compound; symmetry; system; method; magnetic moment of In [μB]; relaxation volume [Å³]; shortest In-Si distance [Å]; shortest In-Ti distance [Å]
Ti5Si3; P63/mcm; In on Ti's site, the lowest of the inequivalent sites; r2SCAN; 0; 4.3; 2.65; 3.05